Calculated properties

Calculations on the dissociation of CH2(SiCl3)2 into SiCl3CHSiCl3 and H in the gas phase (parent molecule: bis(trichlorosilyl)methane) with PBE0-D3(BJ)//ωB97X-D3(BJ) (remark: not checked against measurements) yield a bond cleavage energy at 0 K of 4.13 eV.
With r2SCAN-D4//ωB97X-D3(BJ), we obtain for the gas-phase dissociation SiEt2Cl2 → SiEtCl2 + C2H5 (remark: not checked against measurements) a bond cleavage energy at 0 K of 3.45 eV.